{"compound": "wurtzite-structure Al₀.₇₅Sc₀.₂₅N containing 8.33 at.% magnesium and 8.33 at.% titanium relative to total cations", "system": "0 GPa, Al₂₈Sc₁₂Ti₄Mg₄N₄₈ quasirandom supercell, single configuration", "method": "r2SCAN+rVV10", "piezoelectrically stiffened longitudinal sound velocity along the c axis [km s⁻¹]": 8.65}
{"compound": "quartz (SiO₂)", "space_group": "#154", "system": "H-F pair (Hᵢ–F_{O}), charge -1, spin 1/2, about C1 symmetry, nucleus: O with 2 Si at 1.61 to 1.65 Å, 1.65 Å from the atom with the most spin", "method": "DFT-HSE06", "remark": "this charge is never the stable one", "isotropic hyperfine interaction with the oxygen-17 nucleus [MHz]": -14.6, "b(¹⁷O) in A∥ = a + 2b [MHz]": -2.41, "C_Q(¹⁷O) [MHz]": -5.87, "nuclear quadrupole coupling asymmetry η": 0.14, "atomic spin population (Voronoi partitioning) [electrons]": 0.015, "s-orbital spin population in the atom's PAW sphere [electrons]": 0.002}
{"compound": "amorphous HfO₂ with 6.7 OH/nm²", "system": "MoO2Cl2 adsorbed on a full inhibitor layer of acetylacetone (enol) (bound by Hacac + OH* → C5H7O2* + H2O; 3.3 per nm²), less one molecule per cell,, in-plane cell area 1.19 nm²", "method": "optB88-vdW//r2SCAN+rVV10", "remark": "not checked against measurements; includes a rearrangement of the surface; one patch of a glass that a learned potential made", "energy change on adsorption of the intact molecule (negative if bound) [eV]": -1.26}
{"compound": "SiO2 on the polar faces of 4H-SiC", "system": "O atom (bonded to 2 Si at 1.61 to 1.67 Å with an angle of 118°; 1.7 Å from the defect's centre; 3.0 Å into the amorphous SiO2 from the interface at the Si face (0001) of 4H-SiC) at a Si dangling bond (backed by three O) (charge 0; spin moment 1 μB; 4.6 Å into the amorphous SiO2 from the interface at the Si face (0001) of 4H-SiC) in a stack", "method": "PBEsol ΔSCF on HSE06 geometries", "remark": "atoms' shifts narrowly missed their lab check; one small model of the interface; the mean of any spin-split line", "O 1s BE shift (reference: mean peak position inside the amorphous SiO₂, defect absent) [eV]": -0.34}
{"compound": "otherwise H-covered 4H-SiC(000-1) with bilayer steps", "system": "reaction Cl* + H* → HCl(g) (recombinative desorption) at two neighbouring atoms of a step's edge (Si-Cl and Si-H), 2.62 nm² cell", "method": "HSE06-D3(BJ)//r2SCAN+rVV10", "remark": "not checked against measurements", "reaction energy to the separated products [eV]": 4.32}
{"compound": "P substituting for Mo at the (114)[1-10] symmetric tilt grain boundary in C11b MoSi2", "system": "one solute atom per 0.81 nm²", "method": "RPBE", "remark": "not checked against measurements; a lower, rearranged form isn't counted; the fracture surfaces are metastable", "free-surface minus interface segregation energy per solute atom (Rice-Wang, negative = embrittling), with the most stable site on either fracture surface [eV]": -3.67}
{"compound": "N3≡Ga• dangling bond near the SiO₂/GaN polar-face interfaces", "system": "0.7 Å into the GaN from interface 1, the Ga face, (0001), of GaN against SiO2, total charge 0, reaction: Ga• + H2O → Ga-OH + H", "method": "LC-ωPBE", "remark": "one path at one site in one model; the dangling bond's spin starts on another atom; the released atom ends up bonded, not free; more than one step, with one saddle converged; not checked against measurements", "transition-state energy, E_TS, with the bare neutral dangling bond and H₂O in the gas phase as the energy zero [eV]": 0.53}
{"compound": "AlN", "system": "Pt atom occupying an Al lattice site (Pt_{Al})", "method": "DFT-r2SCAN", "shortest Pt–N separation, defect charge -1 [Å]": 2.08, "magnitude of the Pt displacement from its lattice site for defect charge -1 [Å]": 0.24, "shortest Pt–N separation, defect charge -2 [Å]": 2.06, "magnitude of the Pt displacement from its lattice site for defect charge -2 [Å]": 0.49, "shortest Pt–N separation, defect charge -3 [Å]": 2.11, "magnitude of the Pt displacement from its lattice site for defect charge -3 [Å]": 0.58}
{"compound": "a 2-atom Cu cluster on TiN(111), with a full layer of F in the places of the next N", "system": "lowest flat-lying form", "method": "r2SCAN+rVV10", "remark": "an idealized termination", "shortest Cu-Cu internuclear distance in the cluster [Å]": 2.18, "min. distance to a surface fluorine atom [Å]": 2.74, "overall charge state of the cluster from Bader charge analysis [e]": 0.11, "net Hirshfeld spin moment of the cluster [μ_B]": 0.0, "energy to detach the cluster from the support with its shape held frozen (positive if bound) [eV]": 0.31}
{"compound": "GaN", "system": "P atom occupying a N lattice site (P_{N}), charge state 0, 1×10²⁰ defects per cm³", "method": "r2SCAN + T-matrix and Boltzmann transport", "remark": "this method missed its lab check", "average inverse phonon lifetime due to defects at 1 THz [ns⁻¹]": 0.024, "average inverse phonon lifetime due to defects at 1.5 THz [ns⁻¹]": 0.14, "average inverse phonon lifetime due to defects at 2 THz [ns⁻¹]": 0.55, "average inverse phonon lifetime due to defects at 3 THz [ns⁻¹]": 6.0, "average inverse phonon lifetime due to defects at 4 THz [ns⁻¹]": 64, "average inverse phonon lifetime due to defects at 6 THz [ns⁻¹]": 40}
{"compound": "reduced-density amorphous InGaZnO₄ (ρ = 4.75 g cm⁻³)", "system": "O atom (bonded to 1 In and 2 Ga; 2.65 Å from the defect) at an O vacancy holding one H (charge +1; as H on metal; the missing O was bonded to 2 In, 1 Ga and 1 Zn; nearest metals Ga at 2.0 Å, In at 2.0 Å, In at 2.5 Å, Zn at 2.8 Å and Zn at 3.5 Å)", "method": "HSE06 on r2SCAN geometries", "remark": "such values missed their lab check; a learned potential made the glass", "¹⁷O NMR quadrupolar coupling parameter C_Q [MHz]": -5.09}
{"compound": "wurtzite-structure GaN with 25% of its cation sites occupied by Sc", "system": "(0001) layer under equibiaxial strain of +1%, one Ga₃₆Sc₁₂N₄₈ special quasi-random cell, domain-wall-free polarity inversion through the h-BN-like layered structure", "method": "r2SCAN+rVV10", "switched charge density along c divided by two (P_s) [μC/cm²]": 116.5, "mean anion displacement between the two polarization states, relative to the cations [Å]": 1.158, "average effective charge carried by an anion during switching [e]": -3.05}